formula, system, method, remark, highest Γ-point phonon frequency [cm⁻¹]
hexagonal InGaO₃, "-2.25% uniaxial strain along [11-20], other dimensions held", r2SCAN+D4, without LO-TO splitting, 698